Calculated properties

NiAl (110) [Pm-3m]/Sr4As2O (101) [I4/mmm] interface, lattice match 3; r²SCAN+rVV10 with HSE06 band edges (remark: this method failed a lab check: a barrier's change between two metals on one substrate); Φ_Bn 0.455 eV; Φ_Bp 1.29 eV
Cu2MgSiS4 (010) [Pmn21] on a Cd2GeAs4 (100) [Pnma] substrate; r²SCAN+rVV10; separation work 0.603 J/m2; shortest film–substrate distance 2.37 Å; potential step due to the interface dipole 0.0857 eV